Q: What does DFT-PBEsol give for LiZn7 (space group P-6m2)?
A: The cell volume per atom is 14.0 A^3/atom.

Q: What does DFT-r2SCAN give for AlLa2LuO6 (space group C2/m) (-0.8% uniaxial strain along [001])?
A: The calculated bandgap energy is 4.29 eV.

Q: What does DFT-PBE give for Ag2AlCo (space group P3m1) (remark: doubtful)?
A: The total magnetic moment per atom is 0.26 μB/atom.

Task: estimate the DFT-PBEsol result for Fe2MnNi2Pd (space group Cm) (+1.2% biaxial strain in the (001) plane).
Answer: distance from palladium to the furthest atom in its first coordination sphere 2.620 Å and (001) out-of-plane strain -1.279 %